Calculated properties

amorphous HfO2 with 6.7 OH per 100 Å² of surface, reaction O-[C3H9Si]* + HfCp2Cl2 → O-Hf(C5H5)2Cl* + [C3H9Si]Cl (HfCp2Cl2 = dichlorobis(cyclopentadienyl)hafnium) at a full inhibitor layer of (dimethylamino)trimethylsilane (bound by SiMe3(NMe2) + H* → SiC3H9* + C2H7N; 2.5 per nm²), less one molecule per cell,, 1.19 nm² cell, gas at 10 Pa by transition-state theory on rev-vdW-DF2//r²SCAN+rVV10 (remark: not checked against measurements; one patch of a glass that a learned potential made; with estimated vibrations) => log10 of the rate constant from the adsorbed state in s⁻¹ at 250 °C -13.4
free pair of neutral copper and silver atoms, lowest electronic state found, head-on collision, by centre-of-mass energy by scalar-relativistic LDA (remark: not checked against measurements) => internuclear separation at closest approach for E = 1000 eV 0.613 Å, internuclear separation at closest approach for E = 3000 eV 0.443 Å
gaseous InH2(NHMe), name: dihydrido(methylamido)indium by ωB97M-V//ωB97X-D3(BJ) => In(5p) character of the attached electron's orbital at the anion's equilibrium geometry 59 %, In(5s) character of the attached electron's orbital at the anion's equilibrium geometry 16 %, N(2p) character of the attached electron's orbital at the anion's equilibrium geometry 10 %, H(1s) character of the attached electron's orbital at the anion's equilibrium geometry 9 %, proportion of the additional electron's orbital in the relaxed negative ion not described by the free atoms' occupied shells 6 %, root-mean-square radius of the excess electron's orbital at the optimized anion geometry 2.3 Å
a-InGaZnO4 cooled at a rate of 3 × 10¹² K/s, In atom (bonded to 5 O and 1 H; to 5 O without the defect; 2.04 Å from the defect) at interstitial H (charge -1; as H on metal; nearest metals In at 1.9 Å, In at 2.0 Å, Ga at 2.7 Å, Ga at 2.8 Å and Zn at 3.0 Å) by LAK on r²SCAN geometries (remark: such values missed their lab check, which had only other elements; a learned potential made the glass; usually not the lowest form at this charge) => quadrupole coupling constant C_Q of ¹¹⁵In 86 MHz
Si3Ge:Al (P-4m2, 4.17% of Si sites, [Al] = 1.5×10²¹ cm⁻³), ordered alloy, periodic array of neutral dopants, site beside 2 Si and 2 Ge, at the undoped r2SCAN lattice, site symmetry mm2, no spin-orbit coupling by r²SCAN (remark: the same calculation in HSE06 missed its lab check; another form is close in energy, and other methods may prefer it) => calculated energy gap change due to doping, between the band edges of host character -0.087 eV
a-Al2O3 functionalized with OH at 7.2 groups/nm², F atom (bonded to C, and to Al of the surface) of intact adsorbed CH3F, coverage 0.90 per nm² by r²SCAN ΔSCF on r²SCAN+rVV10 geometries (remark: its lab check passed, but had no case like this; one small patch, and a learned potential made the glass; the surface is metastable, as it has a lower form) => F 1s XPS binding energy referred to the vacuum level of the surface before adsorption and calibrated to a single measured peak 693.29 eV
clean Mo(110), O atom (bonded to C, and to Mo of the surface) of intact adsorbed tricarbonyl(1,3-cyclohexadiene)ruthenium, coverage 0.89 per nm² by r²SCAN ΔSCF on r²SCAN+rVV10 geometries (remark: its lab check passed, but had no case like this) => O 1s binding energy (referenced to the Fermi level, calibrated to one measured line) 530.70 eV
pseudomorphic V film on the bare Ta-terminated θ-TaN(0001) surface by rev-vdW-DF2 (remark: the same calculation in r2SCAN+rVV10 missed its lab check on wetting; the program warned about an electronic state; a layer relaxed to another structure in this method) => first-layer binding energy per atom with respect to isolated gas-phase atoms (positive if bound) 5.36 eV
the reaction CHNH2* → CNH2* + H* on Ru(0001) by rev-vdW-DF2 (remark: not checked against measurements) => surface reaction energy ΔE, each adsorbate in its own cell -0.61 eV
amorphous MoO3 with 4.1 OH per nm² (a model of molybdenum's native oxide) versus amorphous HfO2 with 6.7 OH per nm², initial uptake of tetrakis(dimethylamido)hafnium after the inhibitor trimethoxy(propyl)silane (100 Pa; a full layer wherever it stays), precursor at 10 Pa by transition-state theory on HSE06-D3(BJ)//r²SCAN+rVV10 (no better than guessing on published processes) (remark: r2SCAN+rVV10 missed its lab check on sticking probabilities; first steps on ideal surfaces, not a film's selectivity; one patch of a glass that a learned potential made; the limits are for a further step that takes 1 s or no time; this approach missed its lab check on selectivity; uptake on oxidised Mo is rough) => lower limit of log10 of the uptake rate on oxidised Mo over that on HfO2 at 150 °C 16.9, log10 of the oxidized-Mo/HfO2 uptake rate ratio, upper limit, at 150 °C 28.9
gas-phase dissociation Mn2(CO)10⁺ (rearranged) → Mn(CO)5⁺ + Mn(CO)5 by ωB97M-V//ωB97X-D3(BJ) (remark: not checked against measurements; far from the other functionals; the double hybrid and the other functionals disagree) => reaction energy for dissociation at 0 K 1.23 eV
SiH2(NHtBu)2 adsorbed on Ge(100)-(2×1), with one Cl on each dimer atom, coverage 0.39 per nm², intact by r²SCAN+rVV10 => distortion energy of the surface on adsorption 0.00 eV, deformation energy of the adsorbate 0.01 eV, interaction energy of the deformed adsorbate and surface -0.50 eV, adsorption energy contribution from nonlocal vdW correlation -0.37 eV